With DFT (r2SCAN), we obtain for Ba8Zn2Ga (C2/m) a normalized volume derivative of the magnetic moment, (V/M)(dM/dV) of 4.04 and a modulus of hydrostatic compression of 10.2 GPa.